Simulation summary

| compound | system | method | remark | 0 K thermochemical threshold energy [eV] |
|---|---|---|---|---|
| gas-phase dissociative electron attachment e⁻ + MoCl(NCMe)2 → Mo(NCMe)2⁻ + Cl | NCMe: acetonitrile | ωB97M-V//ωB97X-D3(BJ) | not checked against measurements | 3.39 |
| gas-phase ion-pair formation e⁻ + CoCl2(OMe2) → CoCl(OMe2)⁺ + Cl⁻ + e⁻ | - | CCSD(T)//ωB97X-D3(BJ) | not checked against measurements | 7.42 |
| ionizing electron–Mn(NH2)(CO)3 collision producing Mn(NH2)(CO)2 + CO⁺ + 2e in the gas phase | - | B2GP-PLYP-D3(BJ)//ωB97X-D3(BJ) | not checked against measurements; a ground state's spin is unsure; spin-contaminated | 16.29 |
| gas-phase dissociative electron attachment e⁻ + La(OH)(OEt)2 → La(OEt)2 + OH⁻ | - | B2GP-PLYP-D3(BJ)//ωB97X-D3(BJ) | not checked against measurements | 3.35 |
| gas-phase dissociative electron attachment e⁻ + AlF3(PMe3) → AlF3⁻ + PMe3 | - | CCSD(T)//ωB97X-D3(BJ) | not checked against measurements | 0.55 |
| the gas-phase dissociative ionization e⁻ + Sc(iPr)Cl2 → Sc(iPr)Cl + Cl⁺ + 2 e⁻ | - | PBE0-D3(BJ)//ωB97X-D3(BJ) | not checked against measurements | 18.27 |
| Cl atom elimination from AsCl2(NiPr2) upon gas-phase electron capture to leave the AsCl(NiPr2)⁻ anion | - | B2GP-PLYP-D3(BJ)//ωB97X-D3(BJ) | not checked against measurements | 1.87 |
| gas-phase ion-pair formation e⁻ + CoCp(CO)(NMe3) → CoCp(CO)⁻ + NMe3⁺ + e⁻ | - | B2GP-PLYP-D3(BJ)//ωB97X-D3(BJ) | not checked against measurements; a ground state's spin is unsure; spin-contaminated | 7.33 |
| gas-phase ion-pair formation e⁻ + As(NMe2) → As⁻ + NMe2⁺ (rearranged) + e⁻ | - | PBE0-D3(BJ)//ωB97X-D3(BJ) | not checked against measurements; a ground state's spin is unsure | 7.30 |
| gas-phase dissociative ionization e⁻ + Se(NH2)(NEt2) → Se(NH2)⁺ + NEt2 + 2 e⁻ | - | CCSD(T)//ωB97X-D3(BJ) | not checked against measurements | 10.49 |
| gas-phase ion-pair formation e⁻ + AsMe2(OiPr) → AsMe2⁻ + OiPr⁺ (rearranged) + e⁻ | - | CCSD(T)//ωB97X-D3(BJ) | not checked against measurements | 8.20 |
| gas-phase dissociative ionization e⁻ + SiCl3(OiPr) → SiCl3⁺ + OiPr + 2 e⁻ | - | CCSD(T)//ωB97X-D3(BJ) | not checked against measurements | 13.07 |